Computed values

* Li2CaNpBr8 [P-1]: r²SCAN+U site moments (Np) 2.98 μB
* triclinic Cl₆KNa₂Ti [#1]: r²SCAN+U+rVV10 site moments (Ti) 0.84 μB
* BaSrCa2Au [P4/mmm]: r2SCAN meta-GGA site moments (Ba) 0.15 μB
* Nb6VIn [Pm-3]: r2SCAN meta-GGA site moments (Nb) -0.04 μB, site moments (V) 1.35 μB
* C6H18Cl4P2Re [P21/c]: r²SCAN+rVV10 site moments (Re) 1.70 μB
* trigonal AgCl₆LiMo [#163]: r²SCAN+U site moments (Mo) 1.47 μB
* cubic Cr₃NNb₃ [#227]: r2SCAN meta-GGA site moments (Nb) -0.04 μB
* monoclinic CaF₈Li₂Np [#5]: r²SCAN+U site moments (Np) 2.62 μB
* CrAsSe3 [Pnma]: r²SCAN+rVV10 site moments (Cr) 2.88 μB, site moments (As) 0.04 μB
* orthorhombic YZn [#63]: r2SCAN meta-GGA site moments (Y) 0.14 μB
* tetragonal Cl₄Cs₂I₂Ir [#139]: r²SCAN+rVV10 site moments (Ir) 0.45 μB, site moments (I) 0.09 μB
* orthorhombic AgBa₂F₆ [#64]: r2SCAN meta-GGA site moments (Ag) 0.56 μB
* hexagonal Ge₂RuSc₆ [#189]: r2SCAN meta-GGA site moments (Ru) -0.09 μB
* orthorhombic In₅Sc₆Zr [#71]: r2SCAN meta-GGA site moments (Zr) 0.54 μB
* rhombohedral Ag₃AmSe₃ [#148]: r2SCAN meta-GGA site moments (Ag) -0.03 μB, site moments (Am) 6.15 μB, site moments (Se) -0.10 μB
* monoclinic C₆Cs₂FeN₆Na [#14]: r2SCAN meta-GGA site moments (Fe) 0.87 μB
* K4NpO2(SO4)2Cl [P2/c]: r2SCAN meta-GGA site moments (Np) 1.56 μB
* SnV6O12 [R-3]: r²SCAN+U site moments (V) 1.36 μB
* rhombohedral Ce₃Se₈Tl₃Zr [#166]: r²SCAN+rVV10 site moments (Ce) 1.01 μB
* tetragonal Ag₄La₅Sc₄ [#87]: r2SCAN meta-GGA site moments (Sc) 0.28 μB
* monoclinic Ag₂NpO₁₀P₂ [#12]: r2SCAN meta-GGA site moments (Ag) 0.49 μB, site moments (Np) -0.79 μB
* monoclinic CaGe₂O₇V [#5]: r²SCAN+U site moments (V) 0.81 μB
* monoclinic CoCuPd₆ [#12]: r2SCAN meta-GGA site moments (Co) 2.38 μB
* hexagonal GeMnTi [#189]: r2SCAN meta-GGA site moments (Ti) -0.68 μB, site moments (Mn) 3.38 μB
* orthorhombic F₁₁GdZr₂ [#72]: r2SCAN meta-GGA site moments (Gd) 6.88 μB
* rhombohedral Fe₃In₂S₂ [#166]: r2SCAN meta-GGA site moments (Fe) 2.53 μB
* Y2Ni2Al3 [C2/m]: r2SCAN meta-GGA site moments (Y) 0.07 μB, site moments (Ni) 0.09 μB
* rhombohedral Br₂CeF [#160]: r²SCAN+rVV10 site moments (Ce) 0.95 μB
* trigonal Br₆KNaNp [#163]: r²SCAN+U site moments (Np) 2.99 μB
* GdNi4Si [Cmmm]: r2SCAN meta-GGA site moments (Gd) 7.02 μB
* trigonal Cl₆KPuSr [#163]: r²SCAN+rVV10 site moments (Pu) 4.71 μB
* triclinic Au₈Ga₂Mn [#2]: r2SCAN meta-GGA site moments (Mn) 4.35 μB